Computed values

| formula | space group | case | method | remark | result |
|---|---|---|---|---|---|
| Rh(acac)(CO)2 adsorbed on Rh(111) precovered with 3.8 CO per nm² | - | 1.57 nm² cell, acac: acetylacetonate | rev-vdW-DF2 | - | nearest-neighbour distance from adsorbate Rh to surface Rh 2.50 angstrom; shortest C-Rh distance (adsorbate C, surface Rh) 1.94 angstrom; shortest O-Rh distance (adsorbate O, surface Rh) 2.25 angstrom; maximum C–C bond distance in the adsorbate 1.50 angstrom; d$_{max}$(Rh-O) within the adsorbate 2.17 angstrom; d$_{max}$(C-O) within the adsorbate 1.32 angstrom |
| amorphous mixed oxide of indium, gallium and zinc in the atomic proportions 1:4:1 | - | Ga atom (neighbours O at 1.83, 1.83, 1.86 and 1.92 Å; nearest metal Ga at 2.74 Å; 2.32 Å from the defect) at an O vacancy (charge +2; the missing O was bonded to 2 Ga and 1 Zn; nearest metals Ga at 2.3 Å, Zn at 2.4 Å, Ga at 2.6 Å, Ga at 3.5 Å and Ga at 3.6 Å) | DFT-r2SCAN | such values missed their lab check; a learned potential made the glass | NQCC C_Q for Ga-71 31.3 MHz; electric-field-gradient (EFG) asymmetry η 0.66 |
| O vacancy holding one H in amorphous Sn-Zn oxide (Sn:Zn = 2:1) | - | - | DFT-HSE06 | a learned potential made the glass; not checked against measurements | standard deviation of the per-H reaction energy for H uptake by the vacancy from H$_2$ gas across sites, charge state 0 when empty, +1 when filled, E$_F$ at the conduction band minimum 0.48 eV; standard deviation of the per-H reaction energy for H uptake by the vacancy from H$_2$ gas across sites, charge state +2 when empty, +1 when filled, E$_F$ at the conduction band minimum 0.42 eV |
| PtF$_6$ adsorbed on Si-terminated PtSi(011) (axes b < a < c) carrying 17.7 preadsorbed Pt per nm² | - | 1.58 nm² cell | RPBE//rev-vdW-DF2 | the same calculation in rev-vdW-DF2 missed its lab check on clean surfaces; an adsorbed state may be short-lived; it may split as it lands | ΔE$_{ads}$ relative to the clean surface (positive = weaker adsorption) 2.83 eV |
| O vacancy filled by one H in amorphous In-Ga-Zn oxide, In:Ga:Zn atomic ratio 2:1:3 | - | mean over sites | HSE06 + transition-state theory with r2SCAN prefactors | a learned potential made the glass; not checked against measurements; in r2SCAN it would probably ionise first at some sites | base-10 logarithm of the transition-state-theory rate (per second) of the lowest-barrier H hop between metal neighbors, q = +1, 400 °C 0.1 |
| rhombohedral Bi$_2$Se$_3$ (bismuth triselenide) | R$\bar{3}$m | tetradymite structure | r2SCAN+rVV10 | - | q$_{Bader}$(Se), 3-fold Bi-coordinated site -0.65 e; q$_{Bader}$(Bi), 6-fold Se-coordinated site 1.10 e; q$_{Bader}$(Se), 6-fold Bi-coordinated site -0.89 e |
| substitutional F at the O site in amorphous InGaZnO$_4$ quenched at 270 K/ps | - | at an O site originally bonded to Ga at 1.90 Å, Zn at 1.98 Å, Zn at 2.05 Å, In at 2.19 Å | DFT-HSE06 | a learned potential made the glass; not checked against measurements; one site in one model | Fermi level, counted upwards from the conduction band minimum, at which the ion takes two electrons and parts into a neutral O vacancy and a distant ion (charge +1) 0.63 eV |
| bulk InAs (F-43m) in which 1.56% of the indium sites are occupied by yttrium (impurity density 2.8×10²⁰ cm⁻³) | - | periodic array of neutral dopants, at the undoped r2SCAN+rVV10 lattice, site symmetry -43m | DFT-r2SCAN | not checked against measurements | mean Y nearest-neighbour bond length 2.747 angstrom; off-centre displacement of yttrium 0.00 angstrom; mean radius R$_1$ of the replaced atom's first coordination shell in the dopant-free host 2.634 angstrom |
| amorphous indium-zinc oxide (1:2 In:Zn) | - | In atom (bonded to 5 O; to 6 O without the defect; 2.39 Å from the defect) at an O vacancy (charge +2; the missing O was bonded to 2 In and 2 Zn; nearest metals Zn at 2.1 Å, Zn at 2.3 Å, In at 2.4 Å, In at 2.4 Å and Zn at 2.8 Å) | DFT-r2SCAN | such values missed their lab check, which had only other elements; a learned potential made the glass; includes a lasting rearrangement of the glass | ¹¹⁵In NQCC (C_Q) 276 MHz; electric-field-gradient (EFG) asymmetry η 0.24 |
| thermal ALD of Cu on Cu(111) from Cu(acac)2, then NH3 | - | doses: 10 Pa for 2 s then 100 Pa for 10 s, with 5 s purges, acac: acetylacetonate | a mean-field microkinetic model on r2SCAN+rVV10//rev-vdW-DF2 (worse than guessing on published processes) | this model missed its lab check; the precursor already loosens a ligand as it lands; the model has no sink for the precursor's carbon, so any that stays limits growth; no growth of Cu; that may be false, as this functional puts deposition too far uphill | net Cu loading per cycle at T = 100 °C 0.00 atoms/nm² |
| WS$_2$ (tungsten(IV) sulfide) | - | recoiling S atom, 2H polytype, bonded to 3 W, 150-atom cell at 0 K, at r2SCAN+rVV10's lattice, kicked about 3° off [0001], 47° from pointing at a bonded neighbour, on a line that passes 0.2 Å from the S atom 3.1 Å ahead | r2SCAN molecular dynamics | not checked against measurements; may be off, as a trajectory didn't conserve energy well; from the kinematics of one head-on collision with a free atom | minimum xenon ion kinetic energy to reach the recoil threshold for any stable defect 54.2 eV; E$_{min}$ of electrons to transfer E$_d$ (any surviving defect) 368 keV |
| aqueous oxidation of the Si-Si bond of SiF3-SiF3 (a cluster model of silicon) by peracetic acid | - | 3 further explicit waters, etchant at 1 mol/L, multistep oxidation | PBE0-D3(BJ)/SMD//B3LYP-D4 | this method missed its lab check | Gibbs energy of the fourth intermediate relative to the separated reactants (with the bond whole, 25 °C) -12.0 kJ/mol; Gibbs energy of the fifth transition state relative to the separated reactants (2 Si-O bonds form, Si-Si breaks and O-O breaks, 25 °C) -10.0 kJ/mol; Gibbs free energy of the product complex relative to the separated reactants at 25 °C -567.1 kJ mol⁻¹ |